DFT-r2SCAN predicts that SrCaTiZrO6 in F-43m has a ΔEf of -3.49 eV per atom. DFT-r2SCAN predicts that tetragonal Mn3NiP in P4/mmm, No. 123 (remark: not the ground state) has a magnetization M of 2.24 μB per atom. SevenNet-l3i5 (machine-learned potential) gives hexagonal Ce2NiSi3 in P-6m2, No. 187 (uniaxial [11-20] strain of +3%) an E_strain of 5.170 meV atom⁻¹ and a uniaxial stress σ (positive in tension) of 2.896 GPa. DFT-PBEsol predicts that monoclinic LuGa3O6 in Cm, No. 8 (remark: doubtful: it relaxed to a cell whose proportions differ from the given one's by over 8%; without LO-TO splitting) has an ω_max(Γ) of 759 cm⁻¹.